Simulation summary

Crystal, Space group, System, Theory, Result
zincblende beryllium monosulfide, -, (110) facet, DFT-r2SCAN, semilocal electron affinity 3.13 eV; semilocal ionisation energy 6.70 eV
InGeTaO₆, P312, -, DFT-r2SCAN, formation energy -2.28 eV per atom